Computed values

With HSE06-D3(BJ)//r2SCAN+rVV10 with a CCSD(T) cluster correction, we obtain for the reaction Ge-H* + MoO2Cl2 → Ge-MoO2Cl* + HCl (ligand exchange on a hydrogen-ended surface) on Ge(111), with one H on each top Ge atom (1.25 nm² cell) (remark: not checked against measurements) a desorption energy of the gaseous product of 0.04 eV.